| crystal | theory | result |
|---|---|---|
| Pd deposited on In2AsP(001) | r2SCAN meta-GGA | areal energy density of the interface -1.49 J/m^2 |
| Mg deposited on GaP(110) | r2SCAN meta-GGA | areal energy density of the interface 0.0525 J/m^2 |
| NiGe deposited on BAs(001) | r2SCAN meta-GGA | areal energy density of the interface 1.04 J/m^2 |
| NiGa deposited on GaAs(110) | r2SCAN meta-GGA | areal energy density of the interface 0.986 J/m^2 |
| Na deposited on ZnS(001) | r2SCAN meta-GGA | areal energy density of the interface -2.10 J/m^2 |
| Cr3Si on ZnS(110) | r2SCAN meta-GGA | areal energy density of the interface 2.11 J/m^2 |
| Dy deposited on BP(001) | r2SCAN meta-GGA | areal energy density of the interface -1.16 J/m^2 |
| HfN on Si(110) | r2SCAN meta-GGA | areal energy density of the interface 1.31 J/m^2 |
| Pt2Si on Ge(110) | r2SCAN meta-GGA | areal energy density of the interface 0.668 J/m^2 |
| La5Si3 deposited on Si(100) | r2SCAN meta-GGA | areal energy density of the interface 0.137 J/m^2 |
| Y deposited on InGaAs2(001) | r2SCAN meta-GGA | areal energy density of the interface -3.45 J/m^2 |
| Pd deposited on BeTe(110) | r2SCAN meta-GGA | areal energy density of the interface -0.473 J/m^2 |
| Pt2Ge deposited on InAs(100) | r2SCAN meta-GGA | areal energy density of the interface 0.449 J/m^2 |
| CoSi2 deposited on Cd2SeTe(001) | r2SCAN meta-GGA | areal energy density of the interface 1.29 J/m^2 |
| interface between gold and rhodium | r2SCAN meta-GGA | excess energy per unit interface area 0.715 J/m^2; ideal work of separation 2.43 J/m^2 |
| ZrC deposited on Cd2SeTe(001) | r2SCAN meta-GGA | areal energy density of the interface 0.838 J/m^2 |
| Hf5Si3 deposited on Si(100) | r2SCAN meta-GGA | areal energy density of the interface 0.959 J/m^2 |